At the r²SCAN level, amorphous Zr–Ta–N (50 at.% Zr, 10 at.% Ta and 40 at.% N) (remark: a learned potential made the glass; some cells are partly ordered) shows an electrical resistivity at 300 K from the Kubo-Greenwood formula of 291 μΩ cm.
According to r²SCAN, amorphous Ta₀.₆₅Ir₀.₂₁Si₀.₁₄ (remark: a learned potential made the glass) has an electrical resistivity at 300 K from the Kubo-Greenwood formula of 186 μΩ cm.
At the r²SCAN level, amorphous Ni₀.₅₁Ta₀.₂₄Zr₀.₁₄P₀.₁₁ (remark: a learned potential made the glass) shows an electrical resistivity at 300 K from the Kubo-Greenwood formula of 193 μΩ cm.
At the r²SCAN level, amorphous Zr₀.₅₄Ca₀.₄₆ (remark: a learned potential made the glass; the alloy has partly unmixed) shows an electrical resistivity at 300 K from the Kubo-Greenwood formula of 169 μΩ cm.
At the r²SCAN level, amorphous Zr62Si26Ti12 (remark: a learned potential made the glass) shows an electrical resistivity at 300 K from the Kubo-Greenwood formula of 189 μΩ cm.
At the r²SCAN level, amorphous Mo₀.₅₁Y₀.₂Zr₀.₁₇Al₀.₁₂ (remark: a learned potential made the glass) shows an electrical resistivity at 300 K from the Kubo-Greenwood formula of 164 μΩ cm.
At the r²SCAN level, amorphous Ni₀.₅W₀.₂₄Ir₀.₁₄B₀.₁₂ (remark: a learned potential made the glass) shows an electrical resistivity at 300 K from the Kubo-Greenwood formula of 147 μΩ cm.
According to r²SCAN, amorphous W76Al18Nb6 (remark: a learned potential made the glass; some cells are partly ordered) has an electrical resistivity at 300 K from the Kubo-Greenwood formula of 164 μΩ cm.
At the r²SCAN level, amorphous Zr₀.₇₈Nb₀.₂₂ (remark: a learned potential made the glass) shows an electrical resistivity at 300 K from the Kubo-Greenwood formula of 140 μΩ cm.
According to r²SCAN, amorphous W60Si40 (remark: a learned potential made the glass) has an electrical resistivity at 300 K from the Kubo-Greenwood formula of 193 μΩ cm.
At the r²SCAN level, amorphous Mg₀.₄Ti₀.₂₁Zr₀.₁₈B₀.₂₁ (remark: a learned potential made the glass; the alloy has partly unmixed) shows an electrical resistivity at 300 K from the Kubo-Greenwood formula of 193 μΩ cm.
At the r²SCAN level, amorphous Ni₀.₅₂Hf₀.₃₅Al₀.₁₃ (remark: a learned potential made the glass; some cells are partly ordered) shows an electrical resistivity at 300 K from the Kubo-Greenwood formula of 171 μΩ cm.
According to r²SCAN, amorphous Ni₀.₅₁Si₀.₂₁N₀.₂₈ (remark: a learned potential made the glass; the alloy has partly unmixed) has an electrical resistivity at 300 K from the Kubo-Greenwood formula of 287 μΩ cm.
At the r²SCAN level, amorphous Ni₀.₅₆Y₀.₃₆Si₀.₀₈ (remark: a learned potential made the glass) shows an electrical resistivity at 300 K from the Kubo-Greenwood formula of 187 μΩ cm.
At the r²SCAN level, amorphous Ni34Zr25Ti24P17 (remark: a learned potential made the glass) shows an electrical resistivity at 300 K from the Kubo-Greenwood formula of 213 μΩ cm.
At the r²SCAN level, amorphous Mo₀.₄₂Cu₀.₃₆Al₀.₂₂ (remark: a learned potential made the glass; the alloy has partly unmixed) shows an electrical resistivity at 300 K from the Kubo-Greenwood formula of 165 μΩ cm.
At the r²SCAN level, amorphous Cu58Si28P14 (remark: a learned potential made the glass) shows an electrical resistivity at 300 K from the Kubo-Greenwood formula of 215 μΩ cm.
According to r²SCAN, amorphous W60Ir40 (remark: a learned potential made the glass) has an electrical resistivity at 300 K from the Kubo-Greenwood formula of 158 μΩ cm.
According to r²SCAN, amorphous Zr₀.₅Al₀.₁₉N₀.₃₁ (remark: a learned potential made the glass) has an electrical resistivity at 300 K from the Kubo-Greenwood formula of 287 μΩ cm.
At the r²SCAN level, amorphous Ni66B15P11Si8 (remark: a learned potential made the glass) shows an electrical resistivity at 300 K from the Kubo-Greenwood formula of 157 μΩ cm.
According to r²SCAN, amorphous Ca–Zr–Mg (70 at.% Ca, 20 at.% Zr and 10 at.% Mg) (remark: a learned potential made the glass; the alloy has partly unmixed) has an electrical resistivity at 300 K from the Kubo-Greenwood formula of 115 μΩ cm.
According to r²SCAN, amorphous Mo₀.₅Nb₀.₃₂Ni₀.₁₈ (remark: a learned potential made the glass; some cells are partly ordered) has an electrical resistivity at 300 K from the Kubo-Greenwood formula of 112 μΩ cm.
At the r²SCAN level, amorphous Ca–Mg–La (70 at.% Ca, 20 at.% Mg and 10 at.% La) (remark: a learned potential made the glass) shows an electrical resistivity at 300 K from the Kubo-Greenwood formula of 110 μΩ cm.
According to r²SCAN, amorphous La₀.₄₄Ca₀.₃Ti₀.₂₆ (remark: a learned potential made the glass; the alloy has partly unmixed) has an electrical resistivity at 300 K from the Kubo-Greenwood formula of 194 μΩ cm.
At the r²SCAN level, amorphous W₀.₆₅Al₀.₁₉Ni₀.₁₆ (remark: a learned potential made the glass; some cells are partly ordered) shows an electrical resistivity at 300 K from the Kubo-Greenwood formula of 163 μΩ cm.
At the r²SCAN level, amorphous Zr₀.₆₆₇Ni₀.₃₃₃ (remark: a learned potential made the glass) shows an electrical resistivity at 300 K from the Kubo-Greenwood formula of 168 μΩ cm.
According to r²SCAN, amorphous W–Ir–Au (50 at.% W, 40 at.% Ir and 10 at.% Au) (remark: a learned potential made the glass; some cells are partly ordered) has an electrical resistivity at 300 K from the Kubo-Greenwood formula of 167 μΩ cm.
At the r²SCAN level, amorphous W₀.₆Zr₀.₂₄B₀.₁₆ (remark: a learned potential made the glass) shows an electrical resistivity at 300 K from the Kubo-Greenwood formula of 166 μΩ cm.
At the r²SCAN level, amorphous Zr–Mo (75 at.% Zr and 25 at.% Mo) (remark: a learned potential made the glass) shows an electrical resistivity at 300 K from the Kubo-Greenwood formula of 136 μΩ cm.
At the r²SCAN level, amorphous Mo₀.₇₂Ti₀.₁₆Ta₀.₁₂ (remark: a learned potential made the glass; some cells are partly ordered) shows an electrical resistivity at 300 K from the Kubo-Greenwood formula of 116 μΩ cm.
According to r²SCAN, amorphous Zr64Si36 (remark: a learned potential made the glass) has an electrical resistivity at 300 K from the Kubo-Greenwood formula of 214 μΩ cm.
According to r²SCAN, amorphous Ta₀.₆₅N₀.₃₅ (remark: a learned potential made the glass; some cells are partly ordered) has an electrical resistivity at 300 K from the Kubo-Greenwood formula of 233 μΩ cm.